Calculated properties

ωB97M-V/SMD//B3LYP-D4 with 12 explicit outer waters gives the aqueous equilibrium [Co(H2O)6]²⁺ + C2O4²⁻ ⇌ [Co(C2O4)(H2O)4] + 2 H2O (ligand, in any protonation state: oxalate) (remark: this method missed its lab check; the method's mean absolute error on like measurements is 1.8 log units) a log₁₀ K_bind (25 °C) of 8.5 and a ΔG° of reaction at 25 °C of -48.8 kJ/mol.
ωB97M-V/SMD//B3LYP-D4 with no outer waters gives the aqueous-phase ligand substitution [Cu(H2O)6]²⁺ + C3H6NO3⁻ → [Cu(C3H6NO3)(H2O)4]⁺ + 2 H2O (ligand, in any protonation state: L-serinate) (remark: this method missed its lab check; the method's mean absolute error on like measurements is 8.1 log units) a log₁₀ K_bind (25 °C) of 18.0 and a ΔG° of reaction at 25 °C of -103.0 kJ/mol.
PBE0-D3(BJ)/SMD//B3LYP-D4 with no outer waters predicts that the aqueous equilibrium [Ni(H2O)6]²⁺ + C7H3NO4²⁻ ⇌ [Ni(C7H3NO4)(H2O)3] + 3 H2O (ligand, in any protonation state: dipicolinate) (remark: the same calculation in ωB97M-V/SMD missed its lab check; the method's mean absolute error on like measurements is 8.8 log units) has a log₁₀ K_bind (25 °C) of 20.6.
r2SCAN-D4/SMD//B3LYP-D4 with 12 explicit outer waters predicts that the formation of [Co(C3H10N2)(H2O)4]²⁺ from [Co(H2O)6]²⁺ and C3H10N2 with release of 2 H2O in aqueous solution (ligand, in any protonation state: 1,3-diaminopropane) (remark: the same calculation in ωB97M-V/SMD missed its lab check; the method's mean absolute error on like measurements is 1.9 log units) has a log₁₀ K_bind (25 °C) of 9.2.
PBE0-D3(BJ)/SMD//B3LYP-D4 with 12 explicit outer waters predicts that the displacement of one H2O from [Zn(H2O)6]²⁺(aq) by C4H4O5²⁻(aq) to form [Zn(C4H4O5)(H2O)5](aq) (ligand, in any protonation state: L-malate) (remark: the same calculation in ωB97M-V/SMD missed its lab check; the method's mean absolute error on like measurements is 2.2 log units) has a log₁₀ K_bind (25 °C) of 7.2.
DLPNO-CCSD(T)/CBS//B3LYP-D4 plus ωB97M-V/SMD solvation with no outer waters predicts that the aqueous complex-formation reaction Cu(H2O)4⁺ + C6H4N3⁻ = Cu(C6H4N3)(H2O)⁰ + 3 H2O (ligand, in any protonation state: benzotriazole) (remark: the same calculation in ωB97M-V/SMD missed its lab check; the method's mean absolute error on like measurements is 9.5 log units) has a log₁₀ K_bind (25 °C) of 16.1.
r2SCAN-D4/SMD//B3LYP-D4 with no outer waters gives the aqueous equilibrium [Zn(H2O)6]²⁺ + C2H4N4 ⇌ [Zn(C2H4N4)(H2O)5]²⁺ + H2O (ligand, in any protonation state: 3-amino-1,2,4-triazole) (remark: the same calculation in ωB97M-V/SMD missed its lab check; the method's mean absolute error on like measurements is 8.8 log units) a log₁₀ K_bind (25 °C) of 1.7.
PBE0-D3(BJ)/SMD//B3LYP-D4 with 12 explicit outer waters gives the conversion of aqueous [Sr(H2O)9]²⁺ to [Sr(C2H3O2)(H2O)8]⁺ by uptake of C2H3O2⁻ and loss of H2O (ligand, in any protonation state: acetate) (remark: the same calculation in ωB97M-V/SMD missed its lab check; the method's mean absolute error on like measurements is 2.2 log units) a log₁₀ K_bind (25 °C) of 1.2.
ωB97M-V/SMD//B3LYP-D4 with 12 explicit outer waters plus a DLPNO-CCSD(T) correction found without them gives the formation of [Zn(C2H6O2)(H2O)4]²⁺ from [Zn(H2O)6]²⁺ and C2H6O2 with release of 2 H2O in aqueous solution (ligand, in any protonation state: ethylene glycol) (remark: the same calculation in ωB97M-V/SMD missed its lab check; the method's mean absolute error on like measurements is 2.3 log units) a log₁₀ K_bind (25 °C) of 1.6.
ωB97M-V/C-PCM//B3LYP-D4 with no outer waters gives the aqueous equilibrium [Fe(H2O)6]³⁺ + C4H4O5²⁻ ⇌ [Fe(C4H4O5)(H2O)4]⁺ + 2 H2O (ligand, in any protonation state: L-malate) (remark: the same calculation in ωB97M-V/SMD missed its lab check) a log₁₀ K_bind (25 °C) of 42.6.
DLPNO-CCSD(T)/CBS//B3LYP-D4 plus ωB97M-V/SMD solvation with no outer waters gives the aqueous-phase ligand exchange equilibrium [Bi(H2O)8]³⁺ + NH2OH ⇄ [Bi(NH2OH)(H2O)7]³⁺ + H2O (ligand, in any protonation state: hydroxylamine) (remark: the same calculation in ωB97M-V/SMD missed its lab check; the method's mean absolute error on like measurements is 9.5 log units) a log₁₀ K_bind (25 °C) of 4.0.
r2SCAN-D4/SMD//B3LYP-D4 with no outer waters gives [Ga(H2O)6]³⁺(aq) + C2H4NO2⁻(aq) ⇌ [Ga(C2H4NO2)(H2O)4]²⁺(aq) + 2 H2O (ligand, in any protonation state: acetohydroxamate) (remark: the same calculation in ωB97M-V/SMD missed its lab check; the method's mean absolute error on like measurements is 8.8 log units) a log₁₀ K_bind (25 °C) of 26.6.
r2SCAN-D4/SMD//B3LYP-D4 with 12 explicit outer waters gives the aqueous equilibrium [Cr(H2O)6]³⁺ + C6H5O7³⁻ ⇌ [Cr(C6H5O7)(H2O)3] + 3 H2O (ligand, in any protonation state: citrate) (remark: the same calculation in ωB97M-V/SMD missed its lab check; the method's mean absolute error on like measurements is 1.9 log units) a log₁₀ K_bind (25 °C) of 21.4.
r2SCAN-D4/SMD//B3LYP-D4 with no outer waters gives the aqueous complexation reaction [Fe(H2O)6]³⁺ + C7H5N2⁻ = [Fe(C7H6N2)(OH)(H2O)4]²⁺ + H2O (ligand, in any protonation state: benzimidazole) (remark: the same calculation in ωB97M-V/SMD missed its lab check; the method's mean absolute error on like measurements is 8.8 log units) a log₁₀ K_bind (25 °C) of 28.0.
PBE0-D3(BJ)/SMD//B3LYP-D4 with 12 explicit outer waters predicts that the aqueous ligand exchange [Fe(H2O)6]²⁺ + Cl⁻ → [FeCl(H2O)5]⁺ + H2O (remark: the same calculation in ωB97M-V/SMD missed its lab check; the method's mean absolute error on like measurements is 2.2 log units) has a log₁₀ K_bind (25 °C) of -0.7.
DLPNO-CCSD(T)/CBS//B3LYP-D4 plus ωB97M-V/SMD solvation with no outer waters predicts that the aqueous-phase ligand substitution [Hg(H2O)6]²⁺ + C2H2N3⁻ → [Hg(C2H3N3)(OH)(H2O)]⁺ + 4 H2O (ligand, in any protonation state: 1,2,4-triazole) (remark: the same calculation in ωB97M-V/SMD missed its lab check; the method's mean absolute error on like measurements is 9.5 log units) has a log₁₀ K_bind (25 °C) of 27.7.
ωB97M-V/C-PCM//B3LYP-D4 with no outer waters predicts that the aqueous-phase ligand exchange equilibrium [Au(NH3)2(H2O)2]³⁺ + NH3 ⇄ [Au(NH3)3(H2O)]³⁺ + H2O (remark: the same calculation in ωB97M-V/SMD missed its lab check) has a log₁₀ K_bind (25 °C) of 19.8.
ωB97M-V/SMD//B3LYP-D4 with no outer waters predicts that the aqueous complexation reaction [Pd(NH2OH)(H2O)3]2+ + NH2OH = [Pd(NH2OH)2(H2O)2]2+ + H2O (ligand, in any protonation state: hydroxylamine) (remark: this method missed its lab check; the method's mean absolute error on like measurements is 8.1 log units) has a log₁₀ K_bind (25 °C) of 9.3 and a ΔG° of reaction at 25 °C of -53.2 kJ/mol.
DLPNO-CCSD(T)/CBS//B3LYP-D4 plus ωB97M-V/SMD solvation with no outer waters predicts that the aqueous equilibrium [TiCl4(H2O)2] + Cl⁻ ⇌ [TiCl5(H2O)]⁻ + H2O (remark: the same calculation in ωB97M-V/SMD missed its lab check; the method's mean absolute error on like measurements is 9.5 log units) has a log₁₀ K_bind (25 °C) of 6.9.
r2SCAN-D4/SMD//B3LYP-D4 with no outer waters gives the aqueous complexation reaction [Ni(H2O)6]2+ + C3H3NS = [Ni(C3H3NS)(H2O)5]2+ + H2O (ligand, in any protonation state: thiazole) (remark: the same calculation in ωB97M-V/SMD missed its lab check; the method's mean absolute error on like measurements is 8.8 log units) a log₁₀ K_bind (25 °C) of 2.6.
LC-ωPBE-D3(BJ)/SMD//B3LYP-D4 with no outer waters gives the aqueous equilibrium [CuF(H2O)5]⁺ + F⁻ ⇌ [CuF2(H2O)4] + H2O (remark: the same calculation in ωB97M-V/SMD missed its lab check; the method's mean absolute error on like measurements is 8.8 log units) a log₁₀ K_bind (25 °C) of 12.3.
LC-ωPBE-D3(BJ)/SMD//B3LYP-D4 with no outer waters predicts that the aqueous complex-formation reaction Cu(H2O)4⁺ + C2H2N3⁻ = Cu(C2H3N3)(OH)⁰ + 3 H2O (ligand, in any protonation state: 1,2,4-triazole) (remark: the same calculation in ωB97M-V/SMD missed its lab check; the method's mean absolute error on like measurements is 8.8 log units) has a log₁₀ K_bind (25 °C) of 16.4.
PBE0-D3(BJ)/SMD//B3LYP-D4 with no outer waters gives Cu(H2O)4+ + C2H8N2 = Cu(C2H8N2)(H2O)+ + 3 H2O (in water) (ligand, in any protonation state: ethylenediamine) (remark: the same calculation in ωB97M-V/SMD missed its lab check; the method's mean absolute error on like measurements is 8.8 log units) a log₁₀ K_bind (25 °C) of 13.0.
r2SCAN-D4/SMD//B3LYP-D4 with 12 explicit outer waters gives the aqueous equilibrium [Cd(HO2)(H2O)5]⁺ + HO2⁻ ⇌ [Cd(HO2)2(H2O)5] (ligand, in any protonation state: peroxide) (remark: the same calculation in ωB97M-V/SMD missed its lab check; the method's mean absolute error on like measurements is 1.9 log units) a log₁₀ K_bind (25 °C) of 1.0.